We ran GGA-PBE on trigonal VCrMo₂N₄ in P3̄m1 (-3.6% biaxial strain in the (0001) plane) (remark: doubtful) and found that its calculated energy gap is 0.00 eV.